Simulation summary

(100) perovskite CaHfS3 surface, thickness t = 10.4 Å by DFT (PBEsol) => ionization energy 6.06 eV
beryllium zinc sulfide (BeZnS2) (space group Pmn21), (010) surface plane, thickness t = 21.7 Å by HLE17 => ionization energy 7.50 eV
gallium tantalum oxide (GaTaO4) (space group Pbcn), (010) surface plane, thickness t = 11.6 Å by HISS => ionization energy 8.90 eV
Ca3N2 (space group C2/m), (100) surface, 12.1 Å film by DFT (PBEsol) => ionization energy 2.60 eV
gold gallium selenide (AuGaSe2) (space group P42/m), (101) surface plane, thickness t = 13.2 Å by EV93 => ionization energy 5.59 eV
(010) intermetallic FrPbBi surface (space group Imm2), thickness t = 10.8 Å by hybrid DFT (HSE06) => ionization energy 3.53 eV
(010) Zn3STe2 surface (space group Imm2), thickness t = 12.4 Å by WC => ionization energy 5.13 eV
magnesium scandium tin oxide (MgSc2SnO6) (space group P-3m1), (10-10) surface plane, thickness t = 11.6 Å by HSEsol => ionization energy 6.12 eV
(001) orthorhombic TlO4Cl surface, thickness t = 3.7 Å by hybrid DFT (HSE06) => ionization energy 8.37 eV
AgCuIn2S4 (space group I-42m), (100) surface, 14.1 Å film by vdW-DF3-opt2 => ionization energy 6.05 eV
indium niobium oxide (InNbO3), neutral In vacancy (VIn) in a sheet, calculated in a cell of 30 atoms by hybrid DFT (HSE06) => ionization energy 6.08 eV
(100) Rb5Cl4I surface (space group C2/m), thickness t = 20.5 Å by hybrid DFT (HSE06) => ionization energy 4.91 eV
In4S2Se3Te, neutral Se vacancy (VSe) (site 2 of 3) in a sheet, calculated in a cell of 20 atoms by PBEsol+D3 (remark: doubtful) => ionization energy 5.87 eV
Ge2STe, sheet by DFT (LDA) (remark: doubtful) => ionization energy 4.48 eV
(110) Ga2Si2O7 surface (space group C2/m), thickness t = 4.8 Å by r²SCAN+D4 => ionization energy 8.15 eV
gallium aluminum nitride (Ga2Al3N5) (space group C2/m), (010) surface plane, thickness t = 8.2 Å by DFT (PBEsol) => ionization energy 4.88 eV
thallium bismuth telluride (Tl5BiTe4) (space group C2/m), (100) surface plane, thickness t = 9.6 Å by DFT (PBEsol) => ionization energy 3.79 eV
GaAl2As3 (space group P63mc), (10-10) surface, 3.5 Å film by hybrid DFT (HSE06) => ionization energy 6.00 eV
potassium thallium bromide (K2TlBr3) (space group Immm), (010) surface plane, thickness t = 9.8 Å by DFT (r2SCAN) => ionization energy 5.79 eV
Ca2PbSnO6, (010) film, about 12 Å thick (on the ordered crystal's own axes), with S for the outermost O by vdW-DF2 => ionization energy 6.68 eV
potassium copper oxide (KCuO2), (100) surface slab, film thickness ~9 Å by HISS => ionization energy 5.67 eV
(100) Rb2KOCl surface (space group Cmcm), thickness t = 4.1 Å by DFT (r2SCAN) => ionization energy 1.84 eV
(010) GeSi5 surface (space group P2/c), 10.9-Å-thick slab passivated with hydrogen by optB88-vdW (remark: doubtful: the cell's symmetry or starting geometry may have kept it from a lower structure) => ionization energy 5.04 eV
(010) Ba2SeTe surface (space group Pmmn), thickness t = 6.8 Å by hybrid DFT (HSE06) => ionization energy 4.66 eV
(100) BaSrCdPBi surface (space group Cmc21), thickness t = 4.6 Å by DFT (r2SCAN) => ionization energy 3.28 eV
AsSeCl (space group P21/m), ultrathin sheet, 1 ML by r²SCAN+D3(BJ) => ionization energy 6.26 eV
Hg2ZnS3 (space group Cmc21), (010) surface, 10.5 Å film by DFT (PBEsol) => ionization energy 5.64 eV
(10-10) Pb2Sn2SeTe3 surface (space group R-3m), thickness t = 6.4 Å by HSE12 => ionization energy 4.74 eV
(101) Rb2PoCl6 surface (space group I4/m), thickness t = 11.9 Å by DFT (PBEsol) => ionization energy 6.77 eV
rubidium aluminum sulfide (RbAlS2) (space group Ama2), (110) surface plane, thickness t = 13.1 Å by HSE12+SOC => ionization energy 6.20 eV
strontium zinc oxide (SrZnO2) (space group Pnma), (100) surface plane, thickness t = 8.7 Å by DFT (LDA) => ionization energy 4.87 eV
ScInS2, (11-20) film, about 7 Å thick (on the ordered crystal's own axes), with Te for the outermost S by HSEsol => ionization energy 5.03 eV